Ti3TaRu4 (P4/mmm) / DFT (PBEsol) (remark: without LO-TO splitting) / highest phonon wavenumber at q = 0 (without LO–TO splitting) 350 cm^-1
Sc8C5 (C2/m, No. 12), neutral V_Sc (site 3 of 3), 26-atom cell, Sc-rich / hybrid DFT (HSE06) (remark: doubtful: it includes the strain energy of another functional's geometry) / E_form 4.6 eV
CrW2 (Cmcm, No. 63), (001)-oriented surface, 10.9 Å film / DFT (r2SCAN) / E_surf 3.4 J/m2
Al4Ga2InP7 (Imm2, No. 44), neutral V_P (site 3 of 7), 28-atom cell / TASK / calculated widest DOS gap near the Fermi level E_F 1.207 eV / calculated energy separation between the highest filled and lowest empty states 0.000 eV
Pt2Hf (I4/mmm, No. 139), (100)-oriented surface, 8.6 Å film / DFT (PBEsol) / work function Φ 4.2 eV
half-Heusler NiTiGe / DFT (LDA) / cell volume per atom 14 Å³/atom
TaP (I41md), As substituting for P, 1 in 18 / DFT (LDA) (remark: doubtful: it includes the strain energy of another functional's geometry) / substitution energy E_sub 1.0 eV
A15 IrTi3, Sb_Ti, 1 in 24 / r²SCAN+SOC / substitution energy E_sub -0.1 eV